Crystal & Space group & Functional & Remark & Result \\
\hline
DyCo2B2 & I4/mmm & DFT (r2SCAN) & 4f moments left out & net magnetic moment μ 0.00 μB per atom \\
NaTh2S3 & R-3m & DFT (r2SCAN) & - & compression modulus 64 GPa \\
CsBe2ScAl6V2O18 & R-3m & DFT (r2SCAN) & - & crystallographic density D_x 3.51 g cm⁻³; formation energy ΔE_cp relative to the most competing phases 91 meV atom⁻¹; atomisation energy per atom 6.17 eV/atom \\
chalcopyrite ZnGeP2 & - & derived from HSE06, and from the study of doping limits (r2SCAN, against HSE06's band edges) & - & Fermi energy range ΔE_F between the two doping limits 1.81 eV \\